Formula & Space group & Theory & Result \\
\hline
CeK3O9Pu2 & Cm, #8 & DFT-r2SCAN & total magnetic moment per atom 0.33 μB/atom \\
Sc2Pd5Pt & Pbam & DFT-r2SCAN & bare Drude plasma energy 4.52 eV; smallest eigenvalue of the unscreened plasma frequency tensor 4.25 eV; position of the lowest plasmon resonance 9.04 eV; solar-weighted absorptance of an optically thick sample 45 %; light transmittance τv of a 10 nm layer 11 %; spectral width of the hyperbolic regime 0.00 eV \\
CoO12P4 & P21, #4 & r2SCAN+U & volume per atom 14.3 Å³ per atom \\
AgSrZn3 & Cmcm, #63 & DFT-r2SCAN & intraband plasma frequency 4.50 eV; RMS Fermi velocity 5.42 ×10⁵ m/s; bulk resistivity × electron mean free path 14.9 ×10⁻¹⁶ Ω m²; plasma frequency along the direction where it is lowest 3.64 eV; maximum plasma frequency 5.14 eV; product of resistivity and electron mean free path along the most favourable axis 12.3 ×10⁻¹⁶ Ω m² \\
Co2F7Rb2Tl & Imm2, #44 & r2SCAN+U & main component Vzz of the EFG tensor at Rb -0.63 ×10²¹ V/m²; (Vxx − Vyy)/Vzz at the Rb site 0.21; Rb NQCC (absolute value) 2.04 MHz; frequency of the uppermost Rb NQR line 1.03 MHz; main component Vzz of the EFG tensor at Tl 0.56 ×10²¹ V/m²; (Vxx − Vyy)/Vzz at the Tl site 0.06 \\
Cl9K3Ti2 & Cmc21, #36 & r2SCAN+U+rVV10 & electron mass parallel to the a-axis 2.2 m_0 \\
AgAuO2 & I4122, #98 & DFT-r2SCAN & real part ε1 of the complex permittivity for 633 nm light 0.73; ε2 at 633 nm 5.9 \\
GaRh2Zn5 & Pbam, #55 & DFT-r2SCAN & imaginary part of the interband dielectric function at 0.5 eV 108; imaginary part of the interband dielectric function at 0.75 eV 46; imaginary part of the interband dielectric function at 1 eV 34; imaginary part of the interband dielectric function at 1.25 eV 19; imaginary part of the interband dielectric function at 1.5 eV 11; imaginary part of the interband dielectric function at 2 eV 7.8 \\
ZrRhPdSn & F-43m & DFT-r2SCAN & abs. cross section per particle volume (small sphere in water, 400–700 nm) 11 μm²/μm³; abs. cross section per particle volume (small sphere in water, 700–1350 nm) 7.0 μm²/μm³ \\
AlFePu & C2/m, #12 & DFT-r2SCAN & Pu 6d contribution to N(EF) in states per eV per Pu atom 0.32; Pu 5f contribution to N(EF) in states per eV per Pu atom 1.08; Fe 3d contribution to N(EF) in states per eV per Fe atom 0.41; Al 3p contribution to N(EF) in states per eV per Al atom 0.18 \\
ordered Ti2Ga2.5Al0.5 & P4/m, #83 & DFT-r2SCAN & average net Bader charge per Ti atom 0.99 e; average net Bader charge per Ga atom -0.85 e; average net Bader charge per Al atom 0.30 e \\
Mn3O2F6 & Pc & DFT-HSE06 & calculated minimum direct band gap 1.70 eV \\
LaRhGe & P21/c & DFT-r2SCAN & elastic modulus c46 -4.7 GPa \\
ZrIrSi2 & Cmcm & DFT-r2SCAN & mean atoms-in-molecules (AIM) basin volume for Zr 14.2 Å3; mean atoms-in-molecules (AIM) basin volume for Ir 25.2 Å3; mean atoms-in-molecules (AIM) basin volume for Si 12.6 Å3 \\
BLaNPt & P4/nmm, #129 & DFT-r2SCAN & N(EF) 0.29 per eV per atom \\
BaCrLa2N4 & Cmcm, #63 & DFT-r2SCAN & Cr 3d orbital occupancy per atom 4.3; mean energy of the filled chromium 3d states measured from the Fermi level -3.33 eV; N 2p orbital occupancy per atom 4.1; mean energy of the filled nitrogen 2p states measured from the Fermi level -2.99 eV \\